Q: What does DFT-r2SCAN give for Ba<sub>10</sub>LaEu in I4/mmm?
A: The magnetic moment is 0.7 μB per atom.